Calculated properties

GaAs (space group F-43m), N on As's site at the As core of the 30° Shockley partial, Burgers vector 1/6⟨112⟩, line along ⟨110⟩, glide plane (111), core structure: glide set, with its core atoms paired along the line, one defect per 16.0 Å of line
functional: r²SCAN
remark: this method missed its lab check in Si; includes the potential of a charged line, which depends on the cell
defect–dislocation binding energy at midgap EF, q = -2 at the core and q = 0 in the bulk, positive for attraction: 0.76 eV

CH3OH* decomposition to CH2OH* and H* on the (111) face of rhodium carrying 1.3 acetylacetonate groups per square nanometer, 1.57 nm² cell, acac: acetylacetonate
functional: harmonic transition-state theory on rev-vdW-DF2
remark: this method missed its lab check on clean surfaces' barriers
log10 of the forward rate constant in s⁻¹ at 200 °C: 6.9
log10 of the forward rate constant in s⁻¹ at 300 °C: 7.9
log10 of the forward rate constant in s⁻¹ at 400 °C: 8.6
log10 of the site-normalized backward rate constant in s⁻¹ at unit coverages, 300 °C: 7.5